Calculated properties

Formula; Symmetry; Theory; Unscreened plasma energy of the conduction electrons [eV]; Minimum unscreened plasma energy over polarizations [eV]; Energy of the lowest plasmon mode [eV]; Solar energy absorption of an opaque layer [%]; Fraction of daylight transmitted by a 10-nm-thick film [%]; Bandwidth of hyperbolic dispersion [eV]
Ti5Ge3N; P6_3/mcm; DFT-r2SCAN; 2.52; 2.18; 17.48; 48; 24; 0.00